First-principles data

When a film with its surfaces parallel to the (010) planes of ordered Cd₀.₈Zn₀.₂S (film thickness ~10 Å, {110}-oriented with respect to the parent cubic axes, O in place of the outermost S) is calculated with r2SCAN, the valence band maximum below the vacuum level is 5.47 eV.
We ran HSE06 on a (001)-oriented surface of lisiguangite (BiPtCuS₃) (6.2 Å thick film) and found that its valence band maximum below the vacuum level is 5.52 eV.
We ran LDA on a freestanding sheet of monoclinic Ga₅InSe₂S₄ (Cm) (layer number N = 1) (remark: doubtful) and found that its valence band maximum below the vacuum level is 6.31 eV.
We ran HSEsol on the orthorhombic AlIn₂NP₂ (100) surface (Imm2) (9.4 Å thick film) and found that its valence band maximum below the vacuum level is 5.52 eV.
We ran HSE06 on the (010) surface of AgInSeTe (Cc) (8.8 Å film) and found that its valence band maximum below the vacuum level is 5.89 eV.
We ran HSE06 on a (112̄0)-oriented surface of rhombohedral potassium azide (KN₃) (R3̄m) (10.3 Å thick film) and found that its valence band maximum below the vacuum level is 5.53 eV.
When the tetragonal UPAs (100) surface (P4/nmm) (3.8 Å thick film) is calculated with HSE06 (remark: doubtful: a missing or small moment may come from starting with too little spin, or none), the valence band maximum below the vacuum level is 5.97 eV.
We ran mBEEF on the (001) surface of FrCdI3 (C2/m) (18.2 Å film) and found that its valence band maximum below the vacuum level is 6.48 eV.
When the hexagonal SrLiP (112̄0) surface (P6̄m2) (8.5 Å thick film) is calculated with r2SCAN+D4+SOC, the valence band maximum below the vacuum level is 2.93 eV.
We ran r2SCAN on a (110)-oriented surface of orthorhombic barium vanadium trisulfide (BaVS₃) (C222₁) (5.7 Å thick film) (remark: doubtful: the result may have an error that comes from the set-up or the analysis) and found that its valence band maximum below the vacuum level is 3.78 eV.
We ran r2SCAN on the rhombohedral VScO₃ (112̄0) surface (R3̄) (10.3 Å thick film) and found that its valence band maximum below the vacuum level is 3.94 eV.
When a film with its surfaces parallel to the (001) planes of TiRbSe₂ (thickness: approx. 8 Å, indexing: ordered cell) is calculated with PBEsol, the valence band maximum below the vacuum level is 3.95 eV.
We ran PBEsol+D3 on the (11-20) surface of corundum-type In2O3 (R-3c) (11.0 Å film) and found that its valence band maximum below the vacuum level is 6.44 eV. Measurements on In2O3 (Ia-3) find an ionisation energy of 8.15 eV.
We ran HISS on the rhombohedral AgYOSe (112̄0) surface (R3̄m) (3.9 Å thick film) and found that its valence band maximum below the vacuum level is 6.10 eV.
When a film with its surfaces parallel to the (100) planes of MgRb₂HF₃ (t_film ≈ 10 Å, surface ∥ parent {100}_tet, K replacing the outermost Rb) is calculated with SOGGA, the valence band maximum below the vacuum level is 4.78 eV.
We ran HSE12s on the (110) surface of GaAsO4 (C2221) (10.0 Å film) and found that its valence band maximum below the vacuum level is 9.62 eV.